{"compound": "orthorhombic nickel monosilicide", "space_group": "#62", "system": "Cl bound to the Ni vacancy, Cl coordinated by 5 Ni and 1 Si, one Si displaced from its lattice site onto the Ni sublattice", "method": "DFT-r2SCAN", "closest Cl-Ni contact [Å]": 2.22, "closest Cl-Si contact [Å]": 2.76, "off-center displacement of Cl from the vacancy at the nearest ideal Si site [Å]": 0.36}